Computed values

formula  symmetry  case  theory  remark  result
Ti segregant at the Σ11 (113)[1-10] STGB in fcc Cu  -  solute at the Cu site with the most free volume, 1 atom per 0.85 nm²  r²SCAN  this method missed its lab check  energy change on moving the solute from a substitutional site in bulk Cu to the segregation site -0.17 eV
non-crystalline In–Ga–Zn oxide with [In]:[Ga]:[Zn] = 10:1:1  -  O atom (neighbours Ga at 1.86 Å (which has 4 O), In at 2.06 Å (5 O), In at 2.17 Å (3 O); 3.22 Å from the defect) at an O vacancy (charge 0; the missing O was bonded to 3 In; nearest metals In at 1.4 Å, In at 2.1 Å, In at 2.2 Å, In at 3.2 Å and In at 3.6 Å)  HSE06 ΔSCF on r2SCAN geometries  not checked against measurements; a learned potential made the glass  O 1s binding energy relative to the average for oxygen in the defect-free film 0.55 eV
the reaction SiCl3CH2CHCH2* → SiCl2CH2CHCH2* + Cl* on Si-terminated NiSi2(111)  -  -  rev-vdW-DF2  this method missed its lab check  barrier height from the adsorbed reactant to the transition state 0.96 eV; ETS − E(gas-phase reactant) -0.20 eV
clean NiAl(110) slab  -  F atom (bonded to Mo, and to Al of the surface; F-Mo 2.21 Å, F-surface Al 1.78 Å; one of 2 alike) of intact adsorbed MoF6, surface coverage 1.08 nm⁻²  RPBE ΔSCF on r2SCAN+rVV10 geometries  its lab check passed, but had no case like this; partly dissociated, with a bond stretched by over 18%  Fermi-referenced F 1s XPS binding energy calibrated to a single measured peak 684.52 eV
non-crystalline silicon oxycarbide containing 9 atom % C but no H (simulation cell Si42C10O64)  -  reaction Si-C + H2O → Si-OH + H-C of one molecule with one Si-C bond, lowest located in a site search for this bond type  rev-vdW-DF2 on r2SCAN+rVV10 geometries  barely checked against measurements; the glass is a bond-switching model; probably about 0.2 eV too low, to judge by coupled cluster on molecules  saddle-point energy (isolated molecule + pristine glass taken as zero) 0.41 eV
electron-impact cracking of SbH3 gas to SbH2⁺ + H + 2e⁻  -  -  B2GP-PLYP-D3(BJ)//ωB97X-D3(BJ)  not checked against measurements  thermochemical threshold Eth(0 K) 11.31 eV
amorphous In-Zn oxide (In:Zn = 1:1)  -  In atom (bonded to 6 O; 2.82 Å from the defect) at interstitial H (charge -1; as a hydroxyl; nearest metals Zn at 2.5 Å, In at 2.6 Å, In at 2.7 Å, Zn at 2.8 Å and In at 2.8 Å)  r²SCAN  not checked against measurements; a learned potential made the glass; it may ionize in a larger cell; metals trap two of the electrons, and in HSE06 such forms are almost never as stable as charge +1; includes a lasting rearrangement of the glass; without the cell's charged background, about 0.2 eV higher per unit of positive charge; with the core hole its sign may differ  initial-state In 1s core-level shift (CLS) from the mean In binding energy in the defect-free film -0.03 eV; change in the atom's initial-state In 1s binding energy on introducing the defect -0.07 eV
gas-phase release of a singly charged chlorine cation from MoOFCl⁺ to form MoOF  -  -  ωB97M-V//ωB97X-D3(BJ)  not checked against measurements  dissociation energy D_0 7.87 eV
tetragonal TaAl3  I4/mmm  D022 structure, in tension along [110], other stresses relaxed  RPBE  not checked against measurements  engineering tensile strain at peak stress 17.5 %
Al2O3 on In3GaZn2O8 (both amorphous)  -  O atom (bonded to 1 Ga at 1.88 Å, 2 Zn at 1.95 to 2.05 Å and 1 In at 2.31 Å; 5.3 Å from the defect's centre; 6.9 Å into the amorphous In3GaZn2O8 from the interface) at an O vacancy with added 2 F (charge 0; 6.6 Å into the amorphous In3GaZn2O8 from the interface) in a stack  r2SCAN ΔSCF on HSE06 geometries  atoms' shifts narrowly missed their lab check; one small model of the interface; includes a wider rearrangement of the stack  O 1s core-level shift with respect to the mean binding energy in the interior of a-In3GaZn2O8 without the defect 1.15 eV
Al on Hf's site in a stack of amorphous HfO2 between W(110) electrodes with 6.2 more O per nm²  -  9.3 Å from the electrode's outer plane at interface 2, in the amorphous HfO2, at a site bonded to 7 O, 8.8×10¹³ per cm²  LAK  one site in one model; not checked against measurements  ΔHf at the electrode Fermi level vs. fcc Al and hcp Hf 0.41 eV
reaction of adsorbed H2O with adsorbed I to give adsorbed HI and adsorbed OH on Ni-terminated δ-Ni2Si(100), indexed with b < a < c  -  -  r2SCAN+rVV10//rev-vdW-DF2  the same calculation in rev-vdW-DF2 missed its lab check  E_act vs. separately adsorbed reactants 1.36 eV
low-density amorphous InGaZnO4 (5.53 g/cm³)  -  O atom (bonded to 1 In, 1 Ga and 2 Zn; to 1 Ga and 2 Zn without the defect; 3.70 Å from the defect) at an O vacancy (charge +2; the missing O was bonded to 2 In and 2 Zn; nearest metals In at 2.0 Å, Zn at 2.5 Å, In at 2.6 Å, Zn at 3.1 Å and Zn at 3.3 Å)  r²SCAN  not checked against measurements; a learned potential made the glass; includes a lasting rearrangement of the glass; without the cell's charged background, about 0.2 eV higher per unit of positive charge; with the core hole its sign may differ  initial-state O 1s core-level shift (CLS) from the mean O binding energy in the defect-free film 0.79 eV; change in the atom's initial-state O 1s binding energy on introducing the defect -0.06 eV
amorphous In-Ga oxide (In:Ga = 1:1)  -  In atom (bonded to 4 O; to 5 O without the defect; 3.87 Å from the defect) at an O vacancy (charge 0; the missing O was bonded to 1 In and 2 Ga; nearest metals Ga at 1.5 Å, Ga at 1.6 Å, In at 2.3 Å, In at 3.5 Å and Ga at 3.6 Å)  r²SCAN  such values missed their lab check, which had only other elements; a learned potential made the glass; includes a lasting rearrangement of the glass  ¹¹⁵In quadrupolar coupling constant C_Q -308 MHz; η (EFG) 0.60
gas-phase reaction MoCl5(NHMe2) → MoCl5 + HNMe2  -  -  ωB97M(2)//PBE0-D3(BJ)  this method missed its lab check  BDE at 298 K 123.9 kJ/mol
one Ni adatom on freestanding monolayer h-BN with a single V_B, in-plane lattice expanded by 6% biaxially  -  adatom at its adsorption site, supercell with 71 sheet atoms  r2SCAN+rVV10  -  HOMO energy relative to the vacuum level on the atom's side -6.04 eV; E_LUMO vs. vacuum level on the side with the atom -5.26 eV
the gas-phase dissociative ionization e⁻ + NbO2Cl → NbOCl + O⁺ + 2 e⁻  -  -  ωB97M-V//ωB97X-D3(BJ)  not checked against measurements  thermochemical threshold Eth(0 K) 20.38 eV
the gas-phase reaction AsH3 + H2O → AsH2(OH) + H2  -  -  CCSD(T)//PBE0-D3(BJ)  not checked against measurements; the barrier from the reactants' complex may be much higher  enthalpy of activation at 298 K (one step, relative to separated reactants) 259.1 kJ/mol
the reaction Zn(C2H5)(acac)* → Zn(acac)* + C2H5* on Rh(111)  -  acac: acetylacetonate  optB88-vdW//rev-vdW-DF2  this method puts whole depositions too far uphill  reaction energy for separately adsorbed reactants and products -0.17 eV
the gas-phase dissociation AlHPh⁻ → AlPh + H⁻  -  -  ωB97M-V//ωB97X-D3(BJ)  not checked against measurements  dissociation energy D_0 2.35 eV
monoclinic HfO2  P2_1/c  Ru on the Hf site (Ru_Hf), charge -3, spin 1/2, about C1 symmetry, nucleus: Ru with 4 O at 2.02 to 2.13 Å and 1 Hf at 2.67 Å, part of the defect and with the most spin  DD-PBE0 on HSE06 geometries  this charge is never the stable one  Voronoi atomic spin population ρ 0.936 electrons
production of OH⁻ plus SO by dissociative attachment of a free electron to vapor-phase SO(OH)  -  -  PBE0-D3(BJ)//ωB97X-D3(BJ)  not checked against measurements  thermochemical threshold Eth(0 K) 1.29 eV
gaseous AlH2(vinyl)  -  name: dihydrido(vinyl)aluminium  CCSD(T)//ωB97X-D3(BJ)  not checked against measurements  vertical ionization energy 10.60 eV; adiabatic ionization energy (AIE) 9.45 eV; adiabatic electron affinity 0.32 eV; vertical electron detachment energy of the anion 0.88 eV
the aqueous cleavage of the Si-N bond of Si(NH2)2(OH)-NHSiH3 (a cluster model of silicon nitride) by water (helped by H2SO4)  -  3 further explicit waters, etchant at 1 mol/L, its parts already together, associative path  r2SCAN-D4/SMD//B3LYP-D4  this method missed its lab check; in ωB97M-V/SMD it lies below a neighboring minimum, so is no barrier from that side  relative Gibbs energy of TS2 (hydrogen transfer, 25 °C, separated reactants as zero) -70.1 kJ/mol; free energy of the H-transfer transition state TS4 relative to the isolated reactants at 25 °C -68.7 kJ/mol
gaseous V(OiPr)4  -  -  ωB97M-V//PBE0-D3(BJ)  -  ground-spin-state multiplicity 2
the gas-phase reaction BH2F → BF + H2  -  -  r2SCAN+rVV10//PBE0-D3(BJ)  the same calculation in ωB97M-V missed its lab check on main-group barriers  ΔH‡(298 K), single step 379.0 kJ/mol
reaction Co(CH2CHCH2)* + H* → Co* + CH3CHCH2* on Al/Co-terminated CoAl(110)  -  -  r2SCAN+rVV10//rev-vdW-DF2  this method puts whole depositions too far uphill; the energy of spin polarization is rev-vdW-DF2's; the program warned about an electronic state; the slab's lower magnetic state isn't used  reaction energy for separately adsorbed reactants and products 0.35 eV
W  Im-3m  in shear on (112) along [11-1], other stresses relaxed  r²SCAN  -  shear stress (true) at 21% applied shear strain 22.4 GPa; shear stress (true) at 24.5% applied shear strain 24.2 GPa; shear stress (true) at 28% applied shear strain 25.8 GPa
CH3NH2* → CH3* + NH2* on Al/Sc-terminated Al3Sc(111)  -  -  harmonic transition-state theory on optB88-vdW//rev-vdW-DF2  the same calculation in rev-vdW-DF2 missed its lab check on barriers  base-10 logarithm of the forward reaction rate constant in s⁻¹ at 200 °C -4.5; base-10 logarithm of the forward reaction rate constant in s⁻¹ at 300 °C -1.4; base-10 logarithm of the forward reaction rate constant in s⁻¹ at 400 °C 0.9; 300 °C reverse rate constant per site at unit coverages, log10(k/s⁻¹) -7.7; log10 of the fraction of gas-phase collisions with the surface that lead to reaction at 300 °C -7.8
gaseous SnCl4⁺  -  doublet, cation of: tin tetrachloride  ωB97X-D3(BJ)  -  Sn Hirshfeld charge 0.70 e; lowest Cl Hirshfeld atomic charge 0.01 e; max. Hirshfeld charge on one Cl atom 0.14 e; Hirshfeld Nα − Nβ for the Sn atom 0.01; lowest Hirshfeld spin population among the chlorine atoms 0.00; maximum Hirshfeld atomic spin population for Cl 0.50
Si0.5Ge0.5(100)-(2×1), with one F on each dimer atom  -  etch step (*GeF)(*Si)2SiF + HF(g) → (*Si)2SiF2 + *GeHF (HF breaking the Si-Ge dimer bond), at the Si that starts bonded to F at 1.60, Si at 2.35, Si at 2.36 and Ge at 2.47 Å, whose 2.47 Å bond breaks, 1.22 nm² cell  rev-vdW-DF2//r2SCAN+rVV10  not checked against measurements; one random arrangement of the alloy  adsorption energy of the pre-reaction complex (negative if exothermic) -0.42 eV; product energy relative to the separated reactants -1.54 eV
one Zn atom on a free-standing octahedral (1T) PtS2 monolayer missing one S atom from the upper face and a nearest S atom from the lower face  -  -  r2SCAN+rVV10  not checked against measurements; the empty opening is metastable; a trap on the path costs more to leave  energy barrier for passing through the monolayer from the landing site 0.77 eV